Computed values

When In$_3$GaAl$_2$As$_6$ (No. 21) is calculated with AM05, the hole effective mass (harmonic mean over directions) is 0.092 m_e.
When Ge$_2$ZnO$_2$Cl$_2$ (No. 12) is calculated with mBJ, the hole effective mass (harmonic mean over directions) is 1.711 m_e.
We ran LDA on B4 ZnO (shear strain of +1.5% between the [11$\bar{2}$0] and [1$\bar{1}$00] directions) and found that its hole effective mass (harmonic mean over directions) is 0.474 m_e, its ΔE vs. the undeformed cell is 0.334 meV/atom and its shear stress is 0.622 GPa. In the lab, unstrained ZnO (wurtzite, P63mc) shows a hole mass of 0.6 m_e (298 K).
When AuCl$_3$ (No. 14) (+2% equibiaxial strain in (001)) is calculated with rev-vdW-DF2 (remark: doubtful), the hole effective mass (harmonic mean over directions) is 2.379 m_e.
When K$_5$AgO$_2$Se (No. 123) (-2% uniaxial strain parallel to [001]) is calculated with LDA (remark: doubtful), the hole effective mass (harmonic mean over directions) is 1.945 m_e.
We ran r²SCAN on Mg$_2$YSbO$_6$ (No. 146) (remark: doubtful) and found that its hole effective mass (harmonic mean over directions) is 3.756 m_e.
When tetragonal LiYO$_2$ (No. 141) is calculated with GGA-PBEsol (remark: doubtful), the hole effective mass (harmonic mean over directions) is 0.905 m_e.
When MoSe$_2$ (No. 187) (under 4 GPa pressure) is calculated with LDA, the hole effective mass (harmonic mean over directions) is 0.988 m_e. Experimentally, MoSe2 (phase not stated) has a hole mass of 0.75 m_e (monolayer, spin-resolved, heavier of two spin-split valence bands).
When C6N4 (P21/c) is calculated with MVS (remark: doubtful), the hole effective mass (harmonic mean over directions) is 2.082 m_e.
When Ag$_2$PbMo$_2$O$_8$ (No. 166) is calculated with AM05, the hole effective mass (harmonic mean over directions) is 0.813 m_e.
When Y$_2$ScGaN$_4$ (No. 69) is calculated with r²SCAN, the hole effective mass (harmonic mean over directions) is 0.381 m_e and the energy relative to the Pmm2 ordering is 5.690 meV/atom.
When SO$_2$ (No. 41) (under 2 GPa pressure) is calculated with r²SCAN, the hole effective mass (harmonic mean over directions) is 1.693 m_e.
When SiS$_2$ (No. 122) (under 6 GPa pressure) is calculated with LDA, the hole effective mass (harmonic mean over directions) is 0.933 m_e.
We ran r²SCAN on titanite-type CaGe$_2$O$_5$ (No. 15) (shear strain of +1.8% between the [100] and [010] directions) and found that its hole effective mass (harmonic mean over directions) is 2.674 m_e, its ΔE vs. the undeformed cell is 0.629 meV/atom and its shear stress is 1.012 GPa.
When C$_{17}$H$_{15}$NO$_4$ (No. 1) (-1% equibiaxial strain in (001)) is calculated with r2SCAN+D3(BJ) (remark: doubtful), the hole effective mass (harmonic mean over directions) is 5.382 m_e.
When C$_2$N$_2$ (No. 61) (under 1 GPa pressure) is calculated with r2SCAN+D3(BJ), the hole effective mass (harmonic mean over directions) is 2.511 m_e.
When Zr$_4$O$_4$TeS$_3$ (No. 107) is calculated with rev-vdW-DF2, the hole effective mass (harmonic mean over directions) is 0.539 m_e and the median optical excitation energy is 4.371 eV.
When CoAsO4 (P2/m) is calculated with vdW-DF2, the hole effective mass (harmonic mean over directions) is 3.133 m_e.
We ran GGA-PBEsol on Sc3GaSe3S3 (R3) and found that its hole effective mass (harmonic mean over directions) is 0.445 m_e.
When CaTiN$_2$ (No. 156) is calculated with r²SCAN, the hole effective mass (harmonic mean over directions) is 0.713 m_e.
When Na$_2$Ba$_2$UO$_2$S$_4$ (No. 2) (under uniaxial strain of +3.6% in the [001] direction, other dimensions fixed) is calculated with GGA-PBEsol, the hole effective mass (harmonic mean over directions) is 1.496 m_e, the ΔE vs. the undeformed cell is 5.837 meV/atom and the longitudinal stress in uniaxial tension (+) or compression (−) is 2.211 GPa.
When Y$_4$Hf$_3$Si$_3$O$_{18}$ (No. 8) is calculated with GGA-PBEsol, the hole effective mass (harmonic mean over directions) is 1.593 m_e.
When WO$_3$ (No. 113) (-1.6% uniaxial strain parallel to [001]) is calculated with optB88-vdW (remark: doubtful), the hole effective mass (harmonic mean over directions) is 1.745 m_e.
We ran rVV10 on C3S8 (P-1) and found that its hole effective mass (harmonic mean over directions) is 1.278 m_e.